Calculated properties

compound; case; functional; remark; result
an O vacancy near the interface of HfO2/SiO2 on Si(110); 2.0 Å into the amorphous SiO2 from interface 3, the second interface of SiO2 with HfO2, total charge +1, reaction: H in the O vacancy → the vacancy + H on a nearby anion; DFT-r2SCAN; "one path at one site in one model; not checked against measurements"; forward barrier 2.67 eV
regular Ge-O bond near the interface of GeO2 on Ge(001); 1.4 Å into the amorphous GeO2 from interface 1, total charge 0, reaction: among the atoms of Ge-O + H2O, a step that breaks Ge-O and O-H and forms Ge-O and O-H; r2SCAN+rVV10; "one path at one site in one model; a more direct path may be much lower; more than one step, with one saddle converged; not checked against measurements"; "forward barrier 0.67 eV; reverse barrier 0.42 eV"